Calculated properties

r2SCAN predicts that YPdGa [No. 62] has a magnetization M of 0.00 μB/atom.